Computed values

Crystal	Space group	System	measured	Method	Remark	Result
GaAlO3	Cm	+1.5% biaxial strain parallel to (100)	-	MACE-MPA-0 (machine-learned potential)	-	energy relative to the unstrained cell 3.579 meV/atom; mean in-plane stress, positive in tension 3.685 GPa
InGaSbAs	R3m	-	-	SevenNet-l3i5 (machine-learned potential)	-	volume 30.1 Å³ per atom
Sn3Ge3N8	R3	-	-	PET-OMat-S (machine-learned potential)	-	bulk modulus 122 GPa
BaSrHfTiO6	F-43m	-	-	SCAN	-	electron effective mass 0.67 electron masses
AlB2-type HfB2	-	+1.6% biaxial strain parallel to (0001)	-	MACE-MPA-0 (machine-learned potential)	-	lowest optical phonon at the zone centre (negative if imaginary) 363.4 cm⁻¹
Hf3VO8	C2/m	+3% strain along [010], no Poisson relaxation	-	DFT (PBEsol)	-	calculated band gap 0.00 eV
WCrO6	Cmmm	-	-	DFT (r2SCAN)	-	volume 13.9 Å³ per atom
KSc2AgTe4	P2/m	-	-	LAK	-	calculated band gap 0.82 eV
LuTaO4	P21	-	-	PW91	-	electron effective mass 1.74 electron masses
CeOTe	P3m1	-	-	DFT-LDA	doubtful	density of states within about 0.2 eV of the Fermi level 0.733 states/eV per atom; spin polarisation near the Fermi level 20.59 %
W2Se3Te	-	sheet	-	PBE0@PBE	doubtful	ionization energy 5.70 eV
cubic perovskite NaTaO3	-	+1.5% strain applied along the [001] axis	unstrained NaTaO3 (orthorhombic perovskite, Pnma): band gap = 4.0 eV	GW (G0W0 from PBE)	-	calculated smallest direct gap 4.185 eV